When a pair made of substitutional Sc on the Mg site and substitutional Ti on the Mg site in magnesium monoxide (space group Fm-3m, no. 225) (charge +1, spin 1, about C2v symmetry, nucleus: O with 1 Sc at 2.10 Å and 5 Mg at 2.13 to 2.14 Å, 3.6 Å from the atom with the most spin, mean of 2 alike) is calculated with r2SCAN on HSE06 geometries, the ¹⁷O quadrupolar coupling constant CQ is 0.49 MHz and the net spin within the atom's Voronoi cell is 0.004 electrons.

We ran r2SCAN on HSE06 geometries on a pair made of substitutional Ga on the Al site and the O self-interstitial in corundum (aluminum(III) oxide) (charge -1, spin 1/2, about C1 symmetry, nucleus: O with 4 Al at 1.83 to 1.99 Å, 2.18 Å from the atom with the most spin) (remark: this charge is never the stable one) and found that its ¹⁷O quadrupolar coupling constant CQ is 1.99 MHz and its net spin within the atom's Voronoi cell is 0.043 electrons.

We ran r2SCAN on HSE06 geometries on a pair made of substitutional La on the Zr site and an O vacancy defect in baddeleyite (zirconium(IV) oxide) (charge 0, spin 1/2, on the O site with 3 Zr at a mean 2.09 Å, about C1 symmetry, nucleus: O with 4 Zr at 2.09 to 2.28 Å, 2.09 Å from the atom with the most spin) and found that its ¹⁷O quadrupolar coupling constant CQ is -0.77 MHz and its net spin within the atom's Voronoi cell is 0.011 electrons.

When a pair made of substitutional C on the O site and a Na interstitial defect in alpha-quartz silicon(IV) oxide (charge 0, spin 1/2, about C1 symmetry, nucleus: O with 2 Si at 1.61 to 1.62 Å, 2.79 Å from the atom with the most spin) is calculated with r2SCAN on HSE06 geometries, the ¹⁷O quadrupolar coupling constant CQ is -5.00 MHz and the net spin within the atom's Voronoi cell is 0.031 electrons.

When Ta on Hf's site next to interstitial O in HfZrO4 (space group Pc) (polar orthorhombic phase, Hf and Zr in alternate (001) planes, charge -2, spin 1/2, about C1 symmetry, nucleus: O with 1 Ta at 2.03 Å, 1 Hf at 2.12 Å and 1 Zr at 2.18 Å, 2.03 Å from the atom with the most spin) is calculated with r2SCAN on HSE06 geometries, the ¹⁷O quadrupolar coupling constant CQ is 2.33 MHz and the net spin within the atom's Voronoi cell is 0.044 electrons.

When a pair made of substitutional Si on the Hf site and substitutional Zr on the Hf site in hafnium(IV) oxide (space group Pca2_1, no. 29) (charge -1, spin 1/2, about C1 symmetry, nucleus: O with 1 Si at 1.69 Å, 1 Hf at 2.08 Å and 1 Zr at 2.26 Å, 1.69 Å from the atom with the most spin) is calculated with r2SCAN on HSE06 geometries (remark: the electron may be partly the host's own), the ¹⁷O quadrupolar coupling constant CQ is -3.45 MHz and the net spin within the atom's Voronoi cell is 0.036 electrons.

We ran r2SCAN on HSE06 geometries on a pair made of substitutional Li on the Ga site and substitutional Zn on the Ga site in beta-gallium sesquioxide (space group C2/m, no. 12) (charge 0, spin 1/2, on the Ga site with 4 O at a mean 1.84 Å and the Ga site with 4 O at a mean 1.84 Å, about C1 symmetry, nucleus: O with 2 Ga at 1.85 to 1.96 Å and 1 Zn at 1.94 Å, 2.28 Å from the atom with the most spin) and found that its ¹⁷O quadrupolar coupling constant CQ is 2.07 MHz and its net spin within the atom's Voronoi cell is 0.336 electrons.

When a vacancy of Si in HfSiO4 (space group I41/amd) (charge +2, spin 2, about Cs symmetry, nucleus: O with 1 Si at 1.63 Å and 2 Hf at 2.13 to 2.32 Å, 2.2 Å from the atom with the most spin) is calculated with DD-PBE0 on HSE06 geometries (remark: a lower, rearranged state exists; the state is in doubt; the sign means little, as η is near 1), the ¹⁷O quadrupolar coupling constant CQ is 3.86 MHz.